Calculated properties

Na₃DyCl₆ [P3̄1c] was studied in r²SCAN+rVV10 (remark: 4f moments left out), where its net magnetic moment equals 0.00 μB per atom.